{"compound": "gaseous Ru(EtCp)⁻", "system": "triplet, anion of: (ethylcyclopentadienyl)ruthenium", "method": "ωB97M-V//ωB97X-D3(BJ)", "remark": "a ground state's spin is unsure", "quintet-state electronic energy with respect to the triplet state [eV]": -0.06}
{"compound": "gaseous OsMe⁻", "system": "triplet, anion of: methylosmium", "method": "B2GP-PLYP-D3(BJ)//ωB97X-D3(BJ)", "remark": "a ground state's spin is unsure; spin-contaminated", "quintet-state electronic energy with respect to the triplet state [eV]": 0.15}
{"compound": "gaseous WF(NH2)", "system": "name: amidofluorotungsten", "method": "B2GP-PLYP-D3(BJ)//ωB97X-D3(BJ)", "remark": "a ground state's spin is unsure", "quintet-state electronic energy with respect to the triplet state [eV]": 0.04}
{"compound": "gaseous Ta(NH2)", "system": "name: amidotantalum", "method": "B2GP-PLYP-D3(BJ)//ωB97X-D3(BJ)", "remark": "spin-contaminated", "quintet-state electronic energy with respect to the triplet state [eV]": 0.45}
{"compound": "gaseous Ru(NMe2)⁻", "system": "triplet, anion of: (dimethylamido)ruthenium", "method": "r2SCAN-D4//ωB97X-D3(BJ)", "quintet-state electronic energy with respect to the triplet state [eV]": 0.09}
{"compound": "gaseous MoOF⁻", "system": "triplet, anion of: fluorooxomolybdenum", "method": "ωB97M-V//ωB97X-D3(BJ)", "quintet-state electronic energy with respect to the triplet state [eV]": 0.43}
{"compound": "gaseous RuMeCl2⁻", "system": "triplet, anion of: dichloro(methyl)ruthenium", "method": "B2GP-PLYP-D3(BJ)//ωB97X-D3(BJ)", "quintet-state electronic energy with respect to the triplet state [eV]": 0.47}
{"compound": "gaseous Mo(NtBu)H⁻", "system": "triplet, anion of: (tert-butylimido)hydridomolybdenum", "method": "r2SCAN-D4//ωB97X-D3(BJ)", "remark": "a ground state's spin is unsure", "quintet-state electronic energy with respect to the triplet state [eV]": -0.15}
{"compound": "gaseous Co(NMe2)", "system": "name: (dimethylamido)cobalt", "method": "ωB97M-V//ωB97X-D3(BJ)", "remark": "a ground state's spin is unsure; spin-contaminated", "quintet-state electronic energy with respect to the triplet state [eV]": 0.35}
{"compound": "gaseous Co(O)H2⁻", "system": "triplet, anion of: dihydridooxocobalt", "method": "B2GP-PLYP-D3(BJ)//ωB97X-D3(BJ)", "remark": "a ground state's spin is unsure; spin-contaminated", "quintet-state electronic energy with respect to the triplet state [eV]": -0.80}
{"compound": "gaseous RuS2", "system": "name: ruthenium disulfide", "method": "B2GP-PLYP-D3(BJ)//ωB97X-D3(BJ)", "remark": "a ground state's spin is unsure", "quintet-state electronic energy with respect to the triplet state [eV]": 0.20}
{"compound": "gaseous Ru(NH2)⁻", "system": "triplet, anion of: amidoruthenium", "method": "ωB97M-V//ωB97X-D3(BJ)", "remark": "a ground state's spin is unsure; spin-contaminated", "quintet-state electronic energy with respect to the triplet state [eV]": 0.13}
{"compound": "gaseous RhCl(NH2)⁺", "system": "triplet, cation of: amidochlororhodium", "method": "r2SCAN-D4//ωB97X-D3(BJ)", "quintet-state electronic energy with respect to the triplet state [eV]": 0.40}
{"compound": "gaseous Ru(O)H⁺", "system": "triplet, cation of: hydridooxoruthenium", "method": "r2SCAN-D4//ωB97X-D3(BJ)", "remark": "a ground state's spin is unsure", "quintet-state electronic energy with respect to the triplet state [eV]": 0.00}
{"compound": "gaseous RhClBr⁺", "system": "triplet, cation of: bromochlororhodium", "method": "r2SCAN-D4//ωB97X-D3(BJ)", "remark": "a ground state's spin is unsure", "quintet-state electronic energy with respect to the triplet state [eV]": -0.18}
{"compound": "gaseous MoH(CO)2⁺", "system": "triplet, cation of: dicarbonylhydridomolybdenum", "method": "ωB97M-V//ωB97X-D3(BJ)", "remark": "a ground state's spin is unsure", "quintet-state electronic energy with respect to the triplet state [eV]": 0.04}
{"compound": "gaseous WCpH", "system": "name: (cyclopentadienyl)hydridotungsten", "method": "PBE0-D3(BJ)//ωB97X-D3(BJ)", "quintet-state electronic energy with respect to the triplet state [eV]": 0.28}
{"compound": "gaseous Ru(acac)⁺", "system": "triplet, cation of: (acetylacetonato)ruthenium", "method": "r2SCAN-D4//ωB97X-D3(BJ)", "quintet-state electronic energy with respect to the triplet state [eV]": 0.38}
{"compound": "gaseous WFCl", "system": "name: chlorofluorotungsten", "method": "ωB97M-V//ωB97X-D3(BJ)", "remark": "a ground state's spin is unsure", "quintet-state electronic energy with respect to the triplet state [eV]": 0.15}
{"compound": "gaseous MoF2(NH2)⁻", "system": "triplet, anion of: amidodifluoromolybdenum", "method": "ωB97M-V//ωB97X-D3(BJ)", "remark": "a ground state's spin is unsure", "quintet-state electronic energy with respect to the triplet state [eV]": 0.12}